Computed values

When a neutral vanadium-on-Al antisite defect in tetragonal V2CoAl (I4/mmm, No. 139) (32-atom cell, from the pure elements) is calculated with r2SCAN meta-GGA, the defect formation energy is 1.10 eV.

When the neutral N vacancy (site 1 of 7) in monoclinic YSc5AlN7 (Cm, No. 8) (28-atom cell, from the pure elements) is calculated with r2SCAN meta-GGA, the defect formation energy is 4.15 eV.

We ran r2SCAN+SOC on the neutral Zr vacancy (next to 8 Au and 4 Zr) in tetragonal Zr3Au2In (P4/mmm, No. 123) (24-atom cell, from the pure elements) (remark: doubtful: it includes the strain energy of another functional's geometry) and found that its defect formation energy is 2.12 eV.

When a neutral Te vacancy in Hg4SSeTe2 (I-42m) (32-atom cell, from the pure elements) is calculated with r2SCAN+D3(BJ), the defect formation energy is 2.36 eV.

We ran DFT-LDA on a neutral Mg-on-Cu antisite in Ba4Mg2RhCu (P-6m2) (32-atom cell, from the pure elements) (remark: doubtful: it includes the strain energy of another functional's geometry) and found that its defect formation energy is 0.25 eV.

When a neutral P-on-Ru antisite defect in tetragonal EuRu2P2 (I4/mmm, No. 139) (25-atom cell, from the pure elements) is calculated with HSE06 hybrid DFT (remark: doubtful: it includes the strain energy of another functional's geometry), the defect formation energy is 3.68 eV.

When the neutral Sn vacancy (next to 3 Au and 1 Cu) in triclinic Au4CuInSn6 (P1, No. 1) (24-atom cell, from the pure elements) is calculated with DFT (PBEsol) (remark: doubtful), the defect formation energy is 0.47 eV.

When a neutral In interstitial in Sc6InS4 (P21/m) (44-atom cell, from the pure elements) is calculated with DFT (PBEsol), the defect formation energy is 3.24 eV.

We ran optPBE-vdW on the neutral Ni vacancy (next to 2 Fe, 2 Mn and 8 Ni) in tetragonal MnFeNi6 (P4/mmm, No. 123) (32-atom cell, from the pure elements) (remark: doubtful: it includes the strain energy of another functional's geometry) and found that its defect formation energy is 1.43 eV.

When a neutral Ru-on-Co antisite defect (next to 4 Co, 4 Ru and 4 Ta) in tetragonal Ta2Ru3Co3 (P4mm, No. 99) (32-atom cell, from the pure elements) is calculated with HSE06 hybrid DFT (remark: doubtful: it includes the strain energy of another functional's geometry), the defect formation energy is -0.53 eV.

When the neutral P vacancy (site 2 of 5) in orthorhombic ordered AlP0.875As0.125 (Amm2, No. 38) (32-atom cell, from the pure elements) is calculated with r2SCAN+D3(BJ), the defect formation energy is 4.75 eV.

We ran DFT-LDA on the neutral P vacancy (site 1 of 6) in monoclinic In5Ga3P6As2 (Pm, No. 6) (32-atom cell, from the pure elements) (remark: doubtful: it includes the strain energy of another functional's geometry) and found that its defect formation energy is 2.29 eV.